Simulation summary

formula; case; functional; remark; relative enthalpy at 298 K (vs. separated reactants) [kJ/mol]
protonolysis intermediate (TiBr4 + N2H4 → Ti(NH2NH)Br3 + HBr, gas phase); singlet, whose only reacting bonds are the old H-N and the new Ti-N; PBE0-D3(BJ)//ωB97X-D3(BJ); not checked against measurements; -15.8